Computed values

compound & system & functional & remark & result \\
\hline
tetragonal (P42/nmc) Hf$_{0.5}$Zr$_{0.5}$O$_2$:Ca with Ca at a cation-site fraction of 6.25% and compensating V_O at an O-site fraction of 3.12% & in-plane lattice fixed to the polar phase's (111) plane at -2% biaxial strain, most stable orientation of this phase, one Hf$_{15}$Zr$_{15}$Ca$_2$O$_{62}$ special quasirandom structure & r2SCAN+rVV10 & the tetragonal cell is distorted, and is tetragonal only on average & mean Born effective charge of Ca 2.54 e; mean Born effective charge of Hf 5.24 e; mean Born effective charge of Zr 5.26 e; mean Born effective charge of O -2.62 e \\
tetragonal (P42/nmc) HfO$_2$:Ca with Ca at a cation-site fraction of 3.12% and compensating V_O at an O-site fraction of 1.56% & in-plane lattice fixed to the polar phase's (111) plane at -3% biaxial strain, most stable orientation of this phase, one Hf$_{31}$CaO$_{63}$ special quasirandom structure & r2SCAN+rVV10 & the tetragonal cell is distorted, and is tetragonal only on average & mean Born effective charge of Ca 2.56 e; mean Born effective charge of Hf 5.04 e; mean Born effective charge of O -2.52 e \\
Ca-substituted m-phase ZrO$_2$ (P21/c) with a Ca cation fraction of 3.12% and a compensating O-vacancy fraction of 1.56% & in-plane lattice fixed to the polar phase's (001) plane at +1% biaxial strain, most stable orientation of this phase, one Zr$_{31}$CaO$_{63}$ special quasirandom structure & r2SCAN+rVV10 & - & mean Born effective charge of Ca 2.55 e; mean Born effective charge of Zr 5.26 e; mean Born effective charge of O -2.63 e \\